Task: estimate the r2SCAN meta-GGA result for the (100) surface of Ga7AlAs8 (space group F-43m) (ending in half a plane of Ga over 4 As).
Answer: tensile surface stress τ averaged over in-plane directions -0.2 N/m

Task: estimate the r2SCAN meta-GGA result for a dilute Pt solute in Cr3B4 (space group Immm, orthorhombic) (remark: it replaces Cr).
Answer: ΔH_soln (at solute saturation) 1.12 eV and change in volume on solute incorporation 5.5 Å³ per solute atom

Task: estimate the r2SCAN meta-GGA result for the (101) surface plane of D023-ZrGa3 (Ga-terminated, with Ga, Ga and Zr beneath).
Answer: electron work function 4.5 eV

Task: estimate the r2SCAN with HSE06 band edges result for the Hf_Y defect in yttrium thiophosphate (space group I4_1/acd, tetragonal) (site 8a at 0 0.25 0.38) (remark: further charges may be stable).
Answer: (+1/−1) charge transition level above the VBM 2.40 eV and (+1/−1) charge transition level below the CBM 0.81 eV

Q: What does r2SCAN+U+rVV10 give for the (101) surface of Rb3Mn2Cl7 (space group I4/mmm) (ending in half a plane of Rb over Cl, Rb and Cl, from the bulk band edges)?
A: The valence band maximum below the vacuum level is 6.0 eV.

Task: estimate the r2SCAN with HSE06 band edges result for the Y_Sr defect in strontium yttrium oxide (space group Cmcm, orthorhombic).
Answer: (+1/0) charge transition level above the VBM 4.67 eV and (+1/0) charge transition level below the CBM 0.03 eV

Q: What does r2SCAN with HSE06 band edges give for the V_Ag defect in Ag2InAlO4 (space group P-3m1, trigonal) (in equilibrium with the phases into which the crystal would decompose) (remark: further charges may be stable)?
A: The defect formation energy at mid-gap is 1.42 eV.

Task: estimate the r2SCAN with HSE06 band edges result for La on Sr's site in BaSr2F6 (space group I4/mmm) (in the growth that favours it most) (remark: further charges may be stable).
Answer: defect formation energy at the valence band maximum (q = +1) -7.23 eV